{"formula": "monoclinic Pb₂Li₂S₃", "sg": "C2/m", "xc": "HSE06", "mean atomic volume [Å³ per atom]": 23.2}
{"formula": "tetragonal Ni₄Co₂Zr", "sg": "I4/mmm", "xc": "HSE06", "computed band gap [eV]": 0.00}
{"formula": "Bi3SbSeTe5", "sg": "Pm", "xc": "r2SCAN+D3(BJ)", "conduction-band effective mass [m0]": 0.12}
{"formula": "orthorhombic Sc₂YN₃", "sg": "Cmcm", "case": "(100) face, 17.1 Å thin film", "xc": "HSE06", "ionisation energy [eV]": 3.86}